Simulation summary

## gas-phase reaction TaEtCl4 → TaHCl4 + C2H4
ωB97M-V//PBE0-D3(BJ) results
remark: not checked against measurements
reaction enthalpy at 298 K: 121.9 kJ/mol
Gibbs energy of reaction at 298 K and 1 bar: 76 kJ/mol
Gibbs energy of reaction at 500 K and 1 bar: 44 kJ/mol
Gibbs energy of reaction at 700 K and 1 bar: 13 kJ/mol

## diamond-cubic Ge (Fd-3m, No. 227), substitutional In impurity, charge state -1, free-carrier scattering neglected, defect concentration 1 × 10²⁰ cm⁻³
HSE06 (partly with r2SCAN force constants) + T-matrix and Boltzmann transport results
remark: the same calculation in r2SCAN missed its lab check on dopants that give free carriers
lattice thermal conductivity at 300 K (with only the defect's mass change): 59.4 W/(m K)
lattice thermal conductivity at 300 K (with only the defect's force-constant change): 53.5 W/(m K)

## indium gallium oxide (amorphous, 3 In per 1 Ga), O atom (bonded to 1 In and 2 Ga; 2.98 Å from the defect) at an O vacancy (charge +2; the missing O was bonded to 1 In and 2 Ga; nearest metals Ga at 2.1 Å, In at 2.3 Å, Ga at 2.8 Å, In at 3.4 Å and Ga at 3.4 Å)
HSE06 on r2SCAN geometries results
remark: such values missed their lab check; a learned potential made the glass; includes a lasting rearrangement of the glass
quadrupole coupling C_Q of ¹⁷O: 3.55 MHz

## the reaction SiCl3N(C(CH3)(NCH(CH3)2))(CH(CH3)2)* → iPr-amd* + SiCl3* on Co/Si-terminated CoSi(100), iPr-amd: N,N'-diisopropylacetamidinate
RPBE//rev-vdW-DF2 results
remark: not checked against measurements; a lower, chelated state may have been missed
reaction energy (each species adsorbed separately): -1.82 eV

## Si–N bond-breaking reaction between NH₂O⁻ and a cluster mimicking silicon nitride (SiF₃-NHSiH₃) under aqueous conditions, 3 additional explicit water molecules, 1 M etchant, associative mechanism
PBE0-D3(BJ)/SMD//B3LYP-D4 results
remark: this method missed its lab check; no saddle was found, so a constrained structure stands in for it
Gibbs energy of the sixth transition state relative to the separated reactants (Si-N breaks, 25 °C): -58.9 kJ/mol

## gaseous SiHClBr, name: bromochlorosilyl radical
ωB97M-V//ωB97X-D3(BJ) results
Si 3p share of the orbital emptied by vertical ionization: 44 %
Si 3s share of the orbital emptied by vertical ionization: 17 %
Br 4p share of the orbital emptied by vertical ionization: 16 %
Cl 3p share of the orbital emptied by vertical ionization: 12 %
H 1s share of the orbital emptied by vertical ionization: 6 %
share of the orbital emptied by vertical ionization that lies outside the free atoms' occupied shells: 4 %

## gas-phase reaction ZrMe4 + H2O → ZrMe3(OH) + CH4
transition-state theory on CCSD(T)//PBE0-D3(BJ) results
remark: not checked against measurements; the reactants first form a complex; the barrier from the reactants' complex may be much higher
log10 of the rate per molecule in s⁻¹ under 100 Pa of the co-reactant (200 °C): 3.9
log10 of the rate per molecule in s⁻¹ under 100 Pa of the co-reactant (300 °C): 3.8
log10 of the rate per molecule in s⁻¹ under 100 Pa of the co-reactant (400 °C): 3.7

## the reaction SiF* + H* → HF* + Si* on Si-terminated C54-TiSi2(111)
rev-vdW-DF2 results
remark: not checked against measurements; the surface itself rearranges
reaction energy (each species adsorbed separately): 1.30 eV

## OH⁻-mediated Si–Ge bond scission in the SiGe model cluster Si(OH)₃-GeH₃ in water, 3 additional explicit water molecules, 1 M etchant, associative mechanism
PBE0-D3(BJ)/SMD//B3LYP-D4 results
remark: this method missed its lab check
Gibbs energy of the reactant complex relative to the separated reactants (25 °C): -18.5 kJ/mol
Gibbs energy of the first transition state relative to the separated reactants (Si-O forms and H transfer, 25 °C): 40.8 kJ/mol
Gibbs energy of the first intermediate relative to the separated reactants (adduct, 25 °C): 11.4 kJ/mol
Gibbs energy of the second transition state relative to the separated reactants (Si-Ge breaks, 25 °C): 12.0 kJ/mol
Gibbs energy of the second intermediate relative to the separated reactants (with the bond broken and a new group on the center, 25 °C): -38.2 kJ/mol
Gibbs energy of the third transition state relative to the separated reactants (H transfer, 25 °C): -23.4 kJ/mol

## gaseous SiH2(OEt)⁺, singlet, cation of: ethoxodihydridosilicon
ωB97X-D3(BJ) results
Hirshfeld charge on the Si atom: 0.82 e
Hirshfeld charge on each lone H on the central Si: 0.02 e
Hirshfeld charge on the ethoxo ligand: 0.14 e

## *AlCl₂I → *AlCl₂ + *I on the Al/Ir-terminated IrAl(110) facet
RPBE//rev-vdW-DF2 results
activation barrier from the adsorbed reactant: 0.01 eV
energy of the transition state relative to the gas-phase reactant: -1.56 eV

## Ni in place of one Rh atom 0.5 Å below the Si-terminated MnP-type RhSi(011) surface, axes b < a < c
rev-vdW-DF2 results
remark: this method missed its lab check on pure metals
substitution energy (Ni taken from ferromagnetic solid Ni, Rh returned to solid Rh): 0.45 eV
segregation energy (from the like site 3.3 Å deep, negative if this site is favored): -0.15 eV

## an O vacancy near the interface of SiO2 on Si3N4, 0.4 Å into the amorphous Si3N4 from interface 2, at a site bonded to 2 Si
HSE06 results
remark: one site in one model; shallow levels aren't counted
stable charge with the Fermi level at the VBM of amorphous Si3N4: 2 e
stable charge with the Fermi level at the CBM of amorphous Si3N4: 0.00 e

## the gas-phase dissociative electron attachment e⁻ + Si(iPr)F3 → SiF3⁻ + iPr
r2SCAN-D4//ωB97X-D3(BJ) results
remark: not checked against measurements
thermochemical threshold energy at 0 K: 1.48 eV

## adsorbed Ta(CH₃OH)(CH₃O)₂N species on the N-terminated (10-11) facet of ε-phase TaN
rev-vdW-DF2 results
net Bader charge on the adsorbate: -0.28 e
work function change on adsorption (one adsorbate per 1.12 nm²): -0.99 eV
highest harmonic wavenumber of the adsorbate: 3045 cm-1

## clean tungsten (110) surface, reaction Hf(NEtMe)4 → C12H31HfN4* + H* (by C-H scission; Hf(NEtMe)4 = tetrakis(ethylmethylamido)hafnium) at a full inhibitor layer of butanal (bound by butanal → C4H7O* + ½ H2; 4.0 per nm²), less one molecule per cell,, 1.48 nm² of surface per supercell
optB88-vdW//r2SCAN+rVV10 results
remark: not checked against measurements
transition-state energy (relative to the separated reactants): -0.45 eV
activation barrier (from the adsorbed state): 0.91 eV
shift of the transition-state energy by the inhibitor (inhibited less uninhibited surface, each at its best site): 2.28 eV

## amorphous In-Ga-Zn oxide (In:Ga:Zn = 1:2:1), O atom (bonded to 1 In, 1 Ga and 1 Zn; 3.60 Å from the defect) at an O vacancy holding two H (charge 0; as two H on metals; the missing O was bonded to 1 In, 2 Ga and 1 Zn; nearest metals Zn at 1.9 Å, Ga at 2.0 Å, In at 2.2 Å, Ga at 3.0 Å and Ga at 3.2 Å)
LAK on r2SCAN geometries results
remark: such values missed their lab check; a learned potential made the glass; includes a lasting rearrangement of the glass
quadrupole coupling C_Q of ¹⁷O: 5.44 MHz

## gaseous NbOF, name: fluorooxoniobium
ωB97M-V without VV10//ωB97X-D3(BJ) results
dipole moment: 4.11 D

## the reaction cyclo[C(CH2CH3)(SiI2)CHCHCHCH]* → cyclo[C(CH2CH3)(SiI)CHCHCHCH]* + I* on Si-terminated CoSi2(111)
optB88-vdW//rev-vdW-DF2 results
remark: the same calculation in rev-vdW-DF2 missed its lab check; the saddle has no imaginary mode on a rigid slab
activation barrier from the adsorbed reactant: 0.00 eV

## gas-phase dissociative electron attachment e⁻ + (CF3)2C=CH2 → CF3CCH2⁻ + CF3, parent molecule: hexafluoroisobutene
B2GP-PLYP-D3(BJ)//ωB97X-D3(BJ) results
remark: not checked against measurements
thermochemical threshold energy at 0 K: 2.59 eV

## non-crystalline SiO₂ with 4.1 surface OH groups per square nanometer, reaction [C4H9O3P]H* + RuCp2 → [C4H9O3P]Ru(C5H5)* + CpH (RuCp2 = bis(cyclopentadienyl)ruthenium) at a full inhibitor layer of butylphosphonic acid (bound by BuPO3H2 + OH* → PC4H10O3* + H2O; 3.4 per nm²), at a gas pressure of 10 Pa, in a 1.45 nm² simulation cell
transition-state theory on optB88-vdW//r2SCAN+rVV10 results
remark: not checked against measurements; one patch of a glass that a learned potential made; the slab has a lower form; with estimated vibrations
log10 of the net rate per site in s⁻¹, ignoring competing reactions (150 °C): -19.7
log10 of the net rate per site in s⁻¹, ignoring competing reactions (250 °C): -16.0
log10 of the net rate per site in s⁻¹, ignoring competing reactions (350 °C): -13.6

## bare AlN(10-10), band of the antisymmetric deformation of CH3 bonded to Al and Si (mixed with the antisymmetric deformation of CH3 bonded to Si; 2 modes per cell) at the reacting site after the step SiMe3(NMe2) → SiMe3* + NMe2*, computational cell 0.9 nm² in area
r2SCAN+rVV10 results
remark: the product may have lower forms
harmonic wavenumber (intensity-weighted mean): 1458 cm-1
harmonic wavenumber with D in place of H: 1058 cm-1

## reaction Zr(CH3NCH2)* → Zr* + CH3NCH2* on Si-terminated ZrSi2(021) (axes c < a < b)
harmonic transition-state theory on r2SCAN+rVV10//rev-vdW-DF2 results
remark: the same calculation in rev-vdW-DF2 missed its lab check on barriers
log10 of the forward rate constant in s⁻¹ (200 °C): -0.2
log10 of the forward rate constant in s⁻¹ (300 °C): 2.0
log10 of the forward rate constant in s⁻¹ (400 °C): 3.5
log10 of the backward rate constant in s⁻¹ (300 °C, per site at unit coverages): 3.9

## the gas-phase ion-pair formation e⁻ + Pt(O2CH) → Pt⁺ + O2CH⁻ + e⁻
CCSD(T)//ωB97X-D3(BJ) results
remark: not checked against measurements; includes a large, rough spin-orbit shift
thermochemical threshold energy at 0 K: 8.46 eV